Calculated properties

HSE06 on r²SCAN geometries run on amorphous Ga-Zn oxide (Ga:Zn = 5:1), Ga atom (bonded to 4 O; 3.89 Å from the defect) at interstitial H (charge -1; as H on metal; nearest metals Ga at 1.7 Å, Ga at 2.0 Å, Ga at 2.5 Å, Zn at 2.9 Å and Ga at 3.1 Å) (remark: such values missed their lab check; a learned potential made the glass; usually not the lowest form at this charge) finished: quadrupole interaction constant C_Q of the ⁷¹Ga nucleus = -21.6 MHz
ωB97M-V/SMD//B3LYP-D4 run on the aqueous cleavage of the Si-H bond of Si(OSiH3)3-H (a cluster model of silicon's native oxide) by water (helped by NH3), 3 further explicit waters, etchant at 1 mol/L, associative path (remark: this method missed its lab check) finished: Gibbs energy of activation at 25 °C taken as the largest increase from the reactants or any preceding minimum = 82.2 kJ/mol, log10(k_Eyring/s⁻¹) per bond at 25 °C with 1 mol/L etchant = -1.6, log_10 of the second-order transition-state theory rate constant per bond in M⁻¹ s⁻¹ (25 °C, dilute limit) = -1.6
DFT (r2SCAN) run on Ru (P6_3/mmc, #194), cleavage fracture on (0001) planes, split where the atomic layer spacing is 2.13 Å finished: rigid decohesion energy at an opening of 0.15 Å = 0.211 J m-2, rigid decohesion energy at an opening of 0.3 Å = 0.681 J m-2, rigid decohesion energy at an opening of 0.45 Å = 1.251 J m-2, rigid decohesion energy at an opening of 0.51 Å = 1.487 J m-2, rigid decohesion energy at an opening of 0.6 Å = 1.841 J m-2, rigid decohesion energy at an opening of 0.8 Å = 2.594 J m-2
hybrid DFT (HSE06) run on InGaZnO4 (P2/m), Li on Zn's site next to N on O's site, with its cations ordered, in its lowest form at each charge (remark: the supercell may bias an open shell's anisotropy; its two charges lie on unlike sites or axes; not checked against measurements) finished: defect level E(+3/-1) − E_v, hydrostatic strain with ΔV/V₀ = -1.5% = 1.250 eV, defect level E(+3/-1) − E_v, hydrostatic strain with ΔV/V₀ = +1.5% = 1.367 eV, (+3/-1) charge transition level above the VBM at -2% biaxial strain in the (001) plane = 1.347 eV, (+3/-1) charge transition level above the VBM at +2% biaxial strain in the (001) plane = 1.327 eV, ε(+3/-1) − E_VBM under [100] uniaxial stress at -1% strain = 1.298 eV, ε(+3/-1) − E_VBM under [100] uniaxial stress at +1% strain = 1.321 eV
r²SCAN+rVV10 run on isolated Rh adatom on a 1T-HfS2 monolayer, surface reaction allowed (remark: this method missed its lab check; it reacts with the surface, and a lower structure may well be missing) finished: −E_ads, relative to the free atom (positive for stable adsorption) = 4.20 eV
RPBE//rev-vdW-DF2 run on HF adsorbed on the Mo(321) surface (remark: the same calculation in rev-vdW-DF2 missed its lab check on binding energies) finished: ΔG_ads (harmonic approximation, 200 °C, 10 Pa) = 0.71 eV, ΔG_ads (harmonic approximation, 300 °C, 10 Pa) = 0.92 eV, ΔG_ads (harmonic approximation, 400 °C, 10 Pa) = 1.12 eV
RPBE//r²SCAN+rVV10 run on β-Si3N4(0001) bearing 6.0 NH2 groups and 6.0 NH groups per nm², reaction N-H* + MoF6 → N-MoF5* + HF (first ligand exchange), 1.50 nm² surface cell (remark: not checked against measurements) finished: adsorption energy before reaction (negative if bound) = 0.15 eV
HSE06 ΔSCF on r²SCAN+rVV10 geometries run on AlN(10-10), with one NH2 on each top Al and one H on each top N, C atom (in CH5AlN; bonded to 3 H and Al) of the adsorbed product of the step N-AlMe2* + NH3 → N-AlMe(NH2)* + CH4 (earlier: AlMe3 monomer binds at N-H and loses Me as CH4), coverage 1.08 per nm² (remark: not checked against measurements; the product may have lower forms) finished: ΔE_B(C 1s) relative to gaseous Me3Al (reference C bound to 3 H and Al) = -1.59 eV
r²SCAN on HSE06 geometries run on baddeleyite-type HfO2, F–N complex (F_O–N_O), charge +1, spin 1/2, on the O site with 3 Hf at a mean 2.08 Å and the O site with 3 Hf at a mean 2.08 Å, about C1 symmetry, nucleus: Hf with 6 O at 2.04 to 2.23 Å and 1 N at 2.12 Å, 2.12 Å from the atom with the most spin (remark: this charge is never the stable one; the isotropic part lacks core polarization) finished: Hf-177 isotropic HFCC = -27.4 MHz, dipolar ¹⁷⁷Hf hyperfine coupling constant T (A∥ = a_iso + 2T) = -0.88 MHz
PBE0-D3(BJ) run on gaseous GeCl4(NHMe2) finished: shortest Ge-Cl bond length (center to ligand) = 2.166 Å, max. Ge-Cl bond length (central atom to ligand) = 2.189 Å, Ge-N bond length (central atom to ligand) = 2.244 Å, IAO net atomic charge on the central germanium atom = 1.01 e, q(Ge) of the central atom from Bader analysis = 1.99 e
HISS run on GaN, Ag atom occupying a Ga lattice site, total magnetization (μB): 1 for q = -1, 0 for q = -2, metastable minimum for q = -1 (remark: such values missed their lab check) finished: vertical optical emission energy, conduction band to defect, charge -1 before capture = 1.41 eV, vertical electron photoionization energy of the defect in charge state -2 = 2.43 eV, E_em for hole capture at q = -2 (vertical, if radiative) = 1.63 eV, vertical photoionisation energy for hole release from charge state -1 = 2.64 eV
DFT (r2SCAN) run on amorphous phase of In-Ga-Zn-O with 4:2:3 cation stoichiometry, Ga atom (bonded to 4 O; 2.79 Å from the defect) at interstitial H (charge -1; as H on metal; nearest metals In at 1.8 Å, In at 2.0 Å, Ga at 2.8 Å, Zn at 3.3 Å and Zn at 3.4 Å) (remark: such values missed their lab check; a learned potential made the glass; usually not the lowest form at this charge; includes a lasting rearrangement of the glass) finished: quadrupole interaction constant C_Q of the ⁷¹Ga nucleus = -15.8 MHz, electric-field-gradient (EFG) asymmetry η = 0.36
DFT (r2SCAN) run on cation-codoped polar orthorhombic HfO2 containing Lu (3.12% of cation sites) and Ta (3.12% of cation sites), stress-free, one Hf30LuTaO64 SQS, homogeneous ferroelectric reversal along the tetragonal-mediated path (remark: the same calculation in r2SCAN+rVV10 missed its lab check; real films switch at far lower fields) finished: intrinsic coercive field from max. dE/dP along the path, forward switching = 19.8 MV/cm, backward-switching intrinsic E_c, from the steepest gradient of the energy–polarization path = 19.6 MV/cm
r²SCAN on r²SCAN+rVV10 geometries run on substitutional N atom occupying the O site at the (011) wall between head-to-tail 90° domains in polar orthorhombic HfO2 (Pca21), a twin that exchanges b and c, by the operation (a,c,b), charge -1, defect at (0.25, 0.75, 0.25) of the non-polar parent's cell, O site 3-fold in one domain and 4-fold in the other, one defect per 74 Å² of wall (remark: not checked against measurements; the periodic cell distorts the wall's potential step; the wall slides freely from some places; a deeper place may be missing; uncorrected for its images' field, which can attract the wall) finished: defect–domain-wall binding energy (positive = attractive) = 0.059 eV
optB88-vdW//r²SCAN+rVV10 run on m-ZrO2(-111) hydroxylated with 4.5 bridging OH nm⁻², reaction [C4H10O3P]H* + Hf(NMe2)4 → [C4H10O3P]Hf(NMe2)3* + HNMe2 (Hf(NMe2)4 = tetrakis(dimethylamido)hafnium) at a full inhibitor layer of butylphosphonic acid (bound by BuPO3H2 + OH* → PC4H10O3* + H2O; 4.5 per nm²), 1.33 nm² supercell (remark: not checked against measurements; an unconfirmed saddle; the reference layer relaxed to a lower form) finished: ΔE_TS (vs. separated reactants) = -0.66 eV, reaction barrier from the adsorbed state = 0.34 eV
hybrid DFT (HSE06) run on alpha-Al2O3 (R-3c), Zr on Al's site, charge 0, spin 1/2, about C1 symmetry, nucleus: O with 3 Al at 1.83 to 1.99 Å and 1 Zr at 2.19 Å, 2.19 Å from the atom with the most spin finished: ¹⁷O HFC principal value A_ii (lowest in magnitude) = -2.90 MHz, principal component of A(¹⁷O) with the second-largest magnitude = -3.25 MHz, ¹⁷O principal hyperfine coupling constant (largest in magnitude) = -12.9 MHz, core correction A_1c to the ¹⁷O Fermi-contact hyperfine coupling = 1.43 MHz
a mean-field microkinetic model on optB88-vdW//rev-vdW-DF2 (worse than guessing on published processes) run on thermal ALD of RuSi using RuH2(PF3)4 followed by SiH2I2 on Ru/Si-terminated CsCl-type RuSi(110), doses: 10 Pa for 2 s then 100 Pa for 10 s, with 5 s purges (remark: this model missed its lab check; growth from the precursor alone may be false; some by-products' volatility is assumed; self-limited growth, off the film's composition; the precursor alone deposits more if its residues can form a compound; growth that counts as self-limited may still rise with the dose) finished: net Ru GPC at 400 °C = 4.1 atoms/nm², net Si GPC at 400 °C = 6.1 atoms/nm²
a collision-limit estimate on r²SCAN-D4//PBE0-D3(BJ) run on gas-phase reaction Ni(acnac)2 → Ni(acnac) + acnac, acnac: 4-methylamino-3-penten-2-onato (remark: not checked against measurements; a ground state's spin is unsure) finished: log10 of an upper bound on the high-pressure rate constant in s⁻¹ at 200 °C = -19.9, log10 of an upper bound on the high-pressure rate constant in s⁻¹ at 300 °C = -12.8, log10 of an upper bound on the high-pressure rate constant in s⁻¹ at 400 °C = -7.8
PBEsol at r²SCAN's lattice run on N2OSi2 (Cmc2_1, #36), C–C complex (C_N–C_N), charge +2, C1 symmetry, local vibrational mode: the highest of 2, shared by the defect's C and C (remark: its lab check passed, but had no case like this; the structure may be metastable in r2SCAN; may lie within the host's longitudinal optical band) finished: harmonic wavenumber = 1284 cm⁻¹
DFT (PBEsol) run on 4H-SiC (P63mc), Sn on Si's site next to a vacancy of Si, in the lowest form on its migration path (remark: a rival form or path lies close; the supercell may bias an open shell's anisotropy; not checked against measurements) finished: lowest principal value of the elastic dipole tensor for q = -2, E_F = E_VBM (positive = expansive) = 12.0 eV, elastic dipole P_mid (intermediate eigenvalue, positive for outward expansion of the crystal), charge -2, E_F = VBM = 13.5 eV, P_1 in the -2 charge state for E_F = E_v (elastic dipole principal values ordered P_1 ≥ P_2 ≥ P_3, positive for dilatation of the crystal) = 25.4 eV
r²SCAN ΔSCF on r²SCAN+rVV10 geometries run on amorphous SiO2 bearing 4.1 OH groups per square nanometer, C atom (in a molecule with no bond to the surface; bonded to H and 2 C; one of 5 alike) of intact adsorbed PhSH, surface concentration Γ = 0.69 nm⁻² (remark: its lab check passed, but had no case like this; one small patch, and a learned potential made the glass; the surface is metastable, as it has a lower form) finished: C 1s XPS peak position on a binding-energy scale zeroed at the adsorbate-free surface's vacuum level and calibrated with one measured line = 289.63 eV
ωB97M-V//ωB97X-D3(BJ) run on gas-phase dissociation Hf(OMe)4(AsH3)⁺ (rearranged) → Hf(OMe)3(AsH3)⁺ + OCH3 (remark: not checked against measurements) finished: 0 K dissociation energy = 2.31 eV
ωB97X-D3(BJ) run on gaseous Zn(OMe)2, name: dimethoxozinc finished: zero point energy (ZPE) = 2.261 eV
RPBE run on Si at the Σ17 (410)[001] symmetric tilt grain boundary in fcc Cu, 1.26 solute atoms/nm² (remark: the same calculation in r2SCAN missed its lab check) finished: min. E_seg, E(most stable segregation site) − E(most stable site in bulk Cu) = -0.31 eV
rev-vdW-DF2 run on COH on Si/Ti-terminated Ti5Si3(0001) (remark: this method missed its lab check; the program warned about an electronic state) finished: formation energy relative to CH4(g), H2O(g) and H2(g) = 0.85 eV
r²SCAN+rVV10 run on tetragonal P42/nmc Hf0.5Zr0.5O2 with Ce substituting 6.25% of the cations, on a (111) polar-phase template at +3% epitaxial strain, in its own energetically favored orientation, one Hf15Zr15Ce2O64 quasirandom configuration (remark: not checked against measurements; the tetragonal cell is distorted, and is tetragonal only on average) finished: mean high-frequency relative permittivity = 5.01
rev-vdW-DF2 run on dissociation of Mo(NH)F2* into MoF2* and NH* on Mo/N-terminated β-Mo2N(001) finished: r(Mo···N) of the scissile bond in the transition structure = 2.76 Å, imaginary frequency of the transition state (magnitude, rigid slab) = 192 cm⁻¹, total net Bader charge of the adsorbed species in the TS geometry = -0.99 e, E_ZPE(TS) − E_ZPE(IS) = -0.06 eV
DFT (r2SCAN) run on SiTi (Pnma, #62), F bound to the Si vacancy, nearest neighbors of F: 3 Ti (remark: not checked against measurements) finished: E_b of interstitial F to the vacancy (no ZPE, E_b > 0 for attraction) = 3.58 eV, E_b of interstitial F to the vacancy (with ZPE, E_b > 0 for attraction) = 3.60 eV
LC-ωPBE-D3(BJ)/SMD//B3LYP-D4 with no outer waters run on aqueous conversion of [Ga(C6H4O2)(OH)(H2O)3] (octahedral, singlet, ligand bound by 2 phenolic O) to [Ga(C6H5O2)(OH)2(H2O)] (tetrahedral, singlet, ligand bound by 1 phenolic O, protonated at phenolic O), balanced by liquid water; ligand, in any protonation state: catecholate (remark: not checked against measurements) finished: change in standard Gibbs free energy at 25 °C = 9.5 kJ/mol
a collision-limit estimate on ωB97M(2)//PBE0-D3(BJ) with Lindemann falloff run on gas-phase reaction Ru2Cl4(CO)6 → Ru2Cl4(CO)5 + CO (remark: not checked against measurements) finished: log10 of the upper-bound first-order rate constant (s⁻¹) at 300 °C under 100 Pa of N2 = 6.8
r²SCAN-D4//ωB97X-D3(BJ) run on the gas-phase dissociative electron attachment e⁻ + C(OH)2 → C(OH) + OH⁻ (remark: not checked against measurements) finished: 0 K thermochemical threshold energy = 2.90 eV
HSE06 on r²SCAN+rVV10 geometries run on wurtzite Al0.83Sc0.17N containing 4.17 at.% gadolinium relative to total cations, 0 GPa, one Al38Sc8Gd2N48 quasirandom supercell, lowest of the unconstrained ferroelectric switching paths found, 48 formula units (remark: not checked against measurements) finished: polarization reversal barrier = 69.1 meV per formula unit